Sc$_3$PtIn$_2$ (P4/mmm) / MACE-MPA-0 (machine-learned potential) / volume per atom 21 Å3/atom
Zn$_3$CoN (P4/mmm), +1% [001] uniaxial strain / SevenNet-0 (machine-learned potential) (remark: without LO-TO splitting) / highest-frequency Γ mode without LO–TO splitting 625 1/cm